Calculated properties

Q: What does PBEsol give for MnP-type platinum silicide (001) (5.9 Å film)?
A: The specific surface energy is 1.69 J/m^2.

Task: estimate the SevenNet-l3i5+D3(BJ) (machine-learned potential) result for CaAl2Si2-type BaCd₂As₂ (10-11) (P-3m1, #164) (6.9 Å film).
Answer: specific surface energy 0.78 J/m^2

Q: What does PBE give for Hg₂MgSTe₂ (100) (Imm2, #44) (6.7 Å film) (remark: doubtful: it includes the strain energy of another functional's geometry)?
A: The specific surface energy is 0.23 J/m^2.

Task: estimate the PBEsol result for the (100) face of niobium iridium silicide NbIrSi (Pnma, #62) (9.6 Å film).
Answer: specific surface energy 3.35 J/m^2

Q: What does PBEsol give for the (311) face of SrB₆ (strontium hexaboride) (Pm-3m, #221) (3.8 Å film)?
A: The specific surface energy is 2.26 J/m^2.

Q: What does LDA give for WC-type niobium nitride (11-20) (10.3 Å film) (remark: doubtful: it includes the strain energy of another functional's geometry)?
A: The specific surface energy is 3.32 J/m^2.

Task: estimate the PET-OMat-S (machine-learned potential) result for Pb₂SSe (11-20) (R-3m, #166) (6.5 Å film).
Answer: specific surface energy 0.52 J/m^2

Task: estimate the LDA result for wurtzite indium antimonide (11-20) (9.4 Å film) (remark: doubtful: it includes the strain energy of another functional's geometry).
Answer: specific surface energy 0.47 J/m^2